DFT results

Hf2CN [R-3m] (under -0.5% of biaxial strain in the (0001) plane ({111} on the underlying cubic axes)) was studied in DFT (LDA), where its DOS within ~0.4 eV of E$_{F}$ equals 0.235 states/eV per atom. Within DFT (LDA), CrNbS4 [P-6m2] (remark: doubtful: a missing or small moment may come from starting with too little spin, or none) is found to have a DOS within ~0.4 eV of E$_{F}$ of 0.454 states/eV per atom. Within revPBE, AgCu2Sn [Pmm2] is found to have a DOS within ~0.4 eV of E$_{F}$ of 0.267 states/eV per atom. Within DFT-PBE, a neutral P-on-Ag antisite in Sr2AgAuP2 [P-6m2] (24-atom cell) is found to have a DOS within ~0.4 eV of E$_{F}$ of 0.129 states/eV per atom. Ga incorporated on the Hg sublattice (Ga$_{Hg}$) in Ba$_{2}$CuHgS$_{4}$ [P4/mmm] (1 out of 4) was studied in PBE+D3(BJ), where its DOS within ~0.4 eV of E$_{F}$ equals 0.103 states/eV per atom. A neutral H interstitial (H$_{i}$) in BaCd$_{2}$Sb$_{2}$ [P$\bar{3}$m1] (30-atom supercell) was studied in PBE+D3(BJ), where its DOS within ~0.4 eV of E$_{F}$ equals 0.122 states/eV per atom. Ga incorporated on the Si sublattice (Ga$_{Si}$) in B31 NiSi (12.5% Ga doping, -0.5% biaxial strain in the (001) plane) was studied in DFT (LDA), where its DOS within ~0.4 eV of E$_{F}$ equals 0.248 states/eV per atom. ZnAsS [Pnma] was studied in DFT-PBEsol, where its DOS within ~0.4 eV of E$_{F}$ equals 0.213 states/eV per atom. A neutral Rh vacancy defect (Vac$_{Rh}$) in CaRh$_{2}$ [Fd$\bar{3}$m] (24-atom supercell) was studied in DFT-r2SCAN, where its DOS within ~0.4 eV of E$_{F}$ equals 0.825 states/eV per atom. Within DFT-PBEsol, a neutral Al vacancy (next to 6 Al, 2 Co, 2 Rh and 4 Ru) in RuRhCoAl3 [Amm2] (24-atom cell) is found to have a DOS within ~0.4 eV of E$_{F}$ of 0.602 states/eV per atom. ZrTiN$_{2}$ [R$\bar{3}$m] was studied in DFT (LDA), where its DOS within ~0.4 eV of E$_{F}$ equals 0.382 states/eV per atom. Within PBE+D3(BJ), NaO$_{3}$ [I4/mcm] (remark: doubtful) is found to have a DOS within ~0.4 eV of E$_{F}$ of 0.555 states/eV per atom.